Computed values

transition-state theory on r2SCAN+rVV10 gives HfCl4 adsorbed on a full inhibitor layer of pinacolborane (bound by HBpin → BC6H12O2* + ½ H2; 2.7 per nm²), less one molecule per cell, on clean (110) facet of W (supercell area of 1.48 nm²) (remark: not checked against measurements; the inhibitors move aside, over an unknown barrier; with estimated vibrations) an Arrhenius desorption activation energy of the intact molecule at 250 °C of 3.00 eV, a log₁₀ of the Arrhenius prefactor for desorption of the intact molecule, in s⁻¹, at 250 °C of 18.3, a 150 °C rate constant for desorption as the intact molecule, as log10(k/s⁻¹) of -17.4, a 250 °C rate constant for desorption as the intact molecule, as log10(k/s⁻¹) of -10.6 and a 350 °C rate constant for desorption as the intact molecule, as log10(k/s⁻¹) of -5.9.

transition-state theory on optB88-vdW//r2SCAN+rVV10 gives tris(cyclopentadienyl)lanthanum adsorbed on a full inhibitor layer of aniline (bound by aniline + OH* → C6H6N* + H2O; 4.2 per nm²), less one molecule per cell, on amorphous HfO2 with 6.7 OH per nm² (1.19 nm² cell) (remark: not checked against measurements; one patch of a glass that a learned potential made; with estimated vibrations) an Arrhenius desorption activation energy of the intact molecule at 250 °C of 1.29 eV, a 150 °C rate constant for desorption as the intact molecule, as log10(k/s⁻¹) of 4.3, a 250 °C rate constant for desorption as the intact molecule, as log10(k/s⁻¹) of 7.3 and a 350 °C rate constant for desorption as the intact molecule, as log10(k/s⁻¹) of 9.3.

transition-state theory on r2SCAN+rVV10 gives RuO4 adsorbed on a full inhibitor layer of butyltrihydroxysilane (bound by Si(nBu)(OH)3 → SiC4H11O3* + ½ H2; 5.1 per nm²) on bare Ru(0001) (1.57 nm² cell) (remark: not checked against measurements; the adsorbed precursor is ionized, so this holds only at about one per cell; with estimated vibrations) an Arrhenius desorption activation energy of the intact molecule at 250 °C of 0.88 eV, a log₁₀ of the Arrhenius prefactor for desorption of the intact molecule, in s⁻¹, at 250 °C of 15.4, a 150 °C rate constant for desorption as the intact molecule, as log10(k/s⁻¹) of 4.8, a 250 °C rate constant for desorption as the intact molecule, as log10(k/s⁻¹) of 6.9 and a 350 °C rate constant for desorption as the intact molecule, as log10(k/s⁻¹) of 8.2.

transition-state theory on r2SCAN+rVV10 predicts that H2 adsorbed on TiN(111), with a full layer of O in the places of the next N, and H on one O in three, carrying the product of Ru(chd)(CO)3 → Ru(chd)(CO)2* + CO (supercell area of 0.93 nm²) (remark: not checked against measurements) has an Arrhenius desorption activation energy of the intact molecule at 250 °C of 0.02 eV, a log₁₀ of the Arrhenius prefactor for desorption of the intact molecule, in s⁻¹, at 250 °C of 12.9, a 150 °C rate constant for desorption as the intact molecule, as log10(k/s⁻¹) of 12.7, a 250 °C rate constant for desorption as the intact molecule, as log10(k/s⁻¹) of 12.8, a 350 °C rate constant for desorption as the intact molecule, as log10(k/s⁻¹) of 12.8 and a 450 °C rate constant for desorption as the intact molecule, as log10(k/s⁻¹) of 12.8.

transition-state theory on optB88-vdW//r2SCAN+rVV10 predicts that HfCl4 adsorbed on a full inhibitor layer of aniline (bound by aniline → C6H6N* + H*; 2.7 per nm²), less one molecule per cell, on bare amorphous Al2O3 (1.11 nm² cell) (remark: not checked against measurements; one patch of a glass that a learned potential made; with estimated vibrations) has an Arrhenius desorption activation energy of the intact molecule at 250 °C of 1.80 eV, a 150 °C rate constant for desorption as the intact molecule, as log10(k/s⁻¹) of -3.4, a 250 °C rate constant for desorption as the intact molecule, as log10(k/s⁻¹) of 0.7 and a 350 °C rate constant for desorption as the intact molecule, as log10(k/s⁻¹) of 3.5.

transition-state theory on r2SCAN+rVV10 gives (cyclopentadienyl)tris(dimethylamido)hafnium adsorbed on a full inhibitor layer of (dimethylamino)dimethyl(octyl)silane (bound by SiMe2(nOct)(NMe2) + H* → SiC10H23* + C2H7N; 2.8 per nm²) on amorphous SiO2 film surface with an areal OH density of 4.1/nm² (supercell area of 1.45 nm²) (remark: not checked against measurements; one patch of a glass that a learned potential made; the slab has a lower form; with estimated vibrations) an Arrhenius desorption activation energy of the intact molecule at 250 °C of 0.95 eV, a log₁₀ of the Arrhenius prefactor for desorption of the intact molecule, in s⁻¹, at 250 °C of 19.1, a 150 °C rate constant for desorption as the intact molecule, as log10(k/s⁻¹) of 7.7, a 250 °C rate constant for desorption as the intact molecule, as log10(k/s⁻¹) of 9.9 and a 350 °C rate constant for desorption as the intact molecule, as log10(k/s⁻¹) of 11.4.

transition-state theory on r2SCAN+rVV10 predicts that MoO2Br2 adsorbed on a full inhibitor layer of butanethiol (bound by BuSH → C4H9S* + ½ H2; 5.9 per nm²) on bare Mo(110) (1.54 nm² cell) (remark: not checked against measurements; it binds more strongly between the inhibitors; rates may be too high at low temperature; the adsorbed precursor is ionized, so this holds only at about one per cell; with estimated vibrations) has an Arrhenius desorption activation energy of the intact molecule at 400 °C of 0.69 eV, a 250 °C rate constant for desorption as the intact molecule, as log10(k/s⁻¹) of 10.3, a 400 °C rate constant for desorption as the intact molecule, as log10(k/s⁻¹) of 11.8 and a 550 °C rate constant for desorption as the intact molecule, as log10(k/s⁻¹) of 12.7.